Computed values

Ge substituting for one Ni atom at a depth of 0.1 Å in Ni/Si-terminated NiSi(010), cell edges b₀ < a₀ < c₀, Ge sits off the site in the optimized structure by rev-vdW-DF2 => Ge height above the topmost atoms of the clean surface 0.73 angstrom, deviation of the germanium atom from the regular lattice position 1.08 angstrom, r(Ge–nearest Ni) 2.43 angstrom, r(Ge–nearest Si) 2.63 angstrom, Bader effective charge of Ge 0.10 e, maximal displacement magnitude among host atoms 1.00 angstrom
ZnO (P63mc), N on O's site at the perfect basal screw dislocation, Burgers vector 1/3⟨11-20⟩, line along ⟨11-20⟩, core structure: shuffle set, in the middle of a six-membered ring, one defect per 12.9 Å of line by r2SCAN meta-GGA (remark: this method missed its lab check in Si) => defect–dislocation interaction energy at defect charge q = 0, with attraction counted as positive 0.46 eV, defect–dislocation interaction energy at defect charge q = -1, with attraction counted as positive 0.14 eV
HCO adsorbed on Ru(0001) with an Cl precoverage of 5.9 nm⁻², surface cell area 1.02 nm² by rev-vdW-DF2 (remark: this method missed its lab check on clean surfaces) => energy of formation from CH4(g), H2O(g) and H2(g) 1.35 eV
F on O's site in amorphous In-Ga-Zn oxide (In:Ga:Zn = 4:1:1), at an O site originally bonded to In at 2.08 Å, In at 2.12 Å, In at 2.13 Å by HSE06 (relaxed in HSE06) (remark: a learned potential made the glass; not checked against measurements; one site in one model; includes a lasting rearrangement of the glass) => Fermi level, counted upwards from the conduction band minimum, at which the ion takes two electrons and parts into a neutral O vacancy and a distant ion (charge +1) 0.77 eV
monoclinic ZrO2 (P21/c), defect pair of magnesium at the zirconium position and fluorine at the oxygen position, charge 0, spin 1/2, on the O site with 3 Zr at a mean 2.09 Å, about C1 symmetry, nucleus: O with 1 Mg at 2.18 Å and 2 Zr at 2.20 to 2.25 Å, with the most spin by DD-PBE0 on HSE06 geometries (remark: this charge is never the stable one) => isotropic part of the ¹⁷O hyperfine tensor -40.1 MHz, ¹⁷O anisotropic hfi parameter (A∥ − a)/2 -125 MHz, nuclear quadrupole coupling constant of ¹⁷O -14.9 MHz, spin density integrated over the atom's Voronoi cell 0.857 electrons
ZnTe (F-43m), chlorine at the tellurium position, lowest formation energy configuration for each q by HSE06 hybrid DFT (remark: not checked against measurements) => algebraically smallest eigenvalue of Pij, the elastic dipole tensor, in the +1 charge state with EF at the valence-band edge (positive if the crystal expands) 0.0 eV, second-largest principal value of the elastic dipole tensor Pij at q = +1 with the Fermi level at the valence band edge (positive sign for expansion) 0.0 eV, elastic dipole tensor, max. principal value (q = +1, EF at VBM, > 0 for expansion) 3.0 eV
α-Al2O3 (R-3c), Mg on Al's site next to Y on Al's site, charge 0, spin 1/2, about C1 symmetry, nucleus: Y with 8 O at 2.07 to 3.05 Å, part of the defect, 4.12 Å from the atom with the most spin by DD-PBE0 on HSE06 geometries (remark: the isotropic part lacks core polarization) => isotropic hyperfine constant a of yttrium-89 -14.2 MHz, ⁸⁹Y dipolar hyperfine coupling constant T (A∥ = A_iso + 2T) -4.07 MHz
bare AlN(0001) with a (2×2) Al adatom reconstruction, reaction NH2N(CH3)2(g) → NH2* + N(CH3)2* (dissociative adsorption; NH2 goes to the Al rest atom and N(CH3)2 to the Al adatom) at an adatom and the nearest rest atom (bare Al and bare Al), 1.00 nm² supercell by rev-vdW-DF2//r2SCAN+rVV10 (remark: r2SCAN+rVV10 missed its lab check on barriers) => energy barrier relative to the adsorbed reactants 0.42 eV, transition state energy ETS referenced to the non-interacting reactants -1.24 eV, Ea (reverse) 3.14 eV